Computed values

AlN, Li replacing Al next to a H interstitial, charge 0, spin 1/2, about Cs symmetry, nucleus: N with 3 Al at 1.82 to 1.85 Å and 1 Li at 1.89 Å, 3.41 Å from the atom with the most spin, mean of 2 alike by HSE06 => isotropic ¹⁴N hyperfine coupling a 1.31 MHz, axial ¹⁴N hyperfine coupling b (A∥ = a + 2b) 1.37 MHz, quadrupole coupling eQVzz/h of ¹⁴N -0.58 MHz, field-gradient asymmetry η 0.21, net spin on the atom (in its Voronoi cell) 0.024 electrons, net s spin on the atom (in its PAW sphere) 0.001 electrons